Calculated properties

scalar-relativistic r2SCAN gives the tellurium–lanthanum neutral-atom pair in isolation (lowest state found, a positive value means La is the positive end of the dipole) a dipole moment with the atoms 0.35 Å apart of -0.63 D, a dipole moment with the atoms 0.4 Å apart of 1.18 D, a dipole moment with the atoms 0.45 Å apart of 1.61 D, a dipole moment with the atoms 0.5 Å apart of 0.25 D, a dipole moment with the atoms 0.6 Å apart of 1.35 D and a dipole moment with the atoms 0.7 Å apart of -0.24 D.
rev-vdW-DF2 gives RhCl(CO)<sub>2</sub>* + Al* → AlCl* + Rh(CO)<sub>2</sub>* on RhAl(110) (mixed Al/Rh termination) (remark: this method puts whole depositions too far uphill) a surface reaction energy ΔE, each adsorbate in its own cell of -1.51 eV.
RPBE//rev-vdW-DF2 predicts that the surface reaction SiCl<sub>2</sub>I<sub>2</sub>_ads → SiCl<sub>2</sub>I_ads + I_ads on tetragonal MoSi<sub>2</sub>(110) terminated by both Mo and Si atoms (remark: not checked against measurements) has a surface reaction energy ΔE, each adsorbate in its own cell of -0.63 eV.
r2SCAN-D4//rev-vdW-DF2 predicts that solid Cu(S2CNMe2)2 (4 formula units per primitive cell of the C2/c molecular crystal) (remark: the same calculation in rev-vdW-DF2 missed its lab check on differences between like compounds) has a static energy of sublimation ΔE<sub>sub</sub>, phonons and molecular vibrations excluded of 147.2 kJ/mol, a solid-to-gas enthalpy change at 298 K of 142.3 kJ/mol and a van der Waals (D4) contribution to the static-lattice sublimation energy of 74.8 kJ/mol.
HSE06 hybrid DFT gives tetragonal (P42/nmc) ZrO2 with Gd on 12.5% of the cation sites and compensating vacancies on 3.12% of the O sites (stress-free, one quasi-random Zr28Gd4O62 cell) (remark: not checked against measurements; the tetragonal cell is distorted, and is tetragonal only on average) a smallest of the three pseudocubic lattice parameters of 5.137 angstrom, an intermediate pseudocubic lattice constant of 5.138 angstrom and a longest pseudocubic lattice constant of 5.166 angstrom.
DFT-LDA gives gadolinium and tantalum co-doped HfO<sub>2</sub>, antipolar orthorhombic phase (Pbca), at 6.25% and 6.25% of cation sites, respectively (stress-free, Hf<sub>28</sub>Gd<sub>2</sub>Ta<sub>2</sub>O<sub>64</sub> SQS supercell, one configuration) (remark: not checked against measurements) an energy referenced to the polar Pca21 structure of -18.3 meV per formula unit.
r2SCAN+rVV10 gives wurtzite AlN co-doped with 12.5% Mg and 12.5% Zr on the cation sublattice, with the dopants restricted to every other basal plane (σ = 0, Al<sub>36</sub>Mg<sub>6</sub>Zr<sub>6</sub>N<sub>48</sub> supercell) (remark: this method missed its lab check) a kt² of 10.2 %.
harmonic transition-state theory on RPBE//rev-vdW-DF2 gives cleavage of hydrogen from surface-bound SiHCl<sub>3</sub>, with SiCl<sub>3</sub> and H both staying adsorbed, on CoSi<sub>2</sub>(111) terminated by silicon a 300 °C reverse rate constant per site at unit coverages, log10(k/s⁻¹) of 1.3 and a log10 of the reaction probability per incident gas molecule at 300 °C of -11.6.